DFT results

1. α-cristobalite SiO2(101) with 4.9 single silanols per nm², etch step (*CH2)2(*O)SiF + HF(g) + H2O(g) → (*CH2)(*O)SiF2 + *CH3 + H2O(g) (HF breaking the Si-C back bond, with H2O as the proton's relay; CH2 in place of two of the site's O neighbours), 1.63 nm² cell: r2SCAN+rVV10 atomic charge of the reacting Si atom at the transition state from Bader analysis 3.21 e, atomic charge of the reacting C atom at the transition state from Bader analysis -1.39 e, atomic charge of the reacting F atom at the transition state from Bader analysis -0.88 e, atomic charge of the reacting O atom at the transition state from Bader analysis -1.18 e